First-principles data

According to r²SCAN, dissolved K in Rh (space group Fm-3m) (remark: this method missed its lab check on differences between solutes) has an activation energy for vacancy-mediated diffusion at equilibrium, referenced to the most stable site of 2.88 eV.

At the RPBE on r2SCAN geometries level, silver impurity atoms dissolved in aluminum (Al) (space group Fm-3m, #225) (remark: the same calculation in r2SCAN missed its lab check on differences between solutes) shows an activation energy for vacancy-mediated diffusion at equilibrium, referenced to the most stable site of 1.10 eV.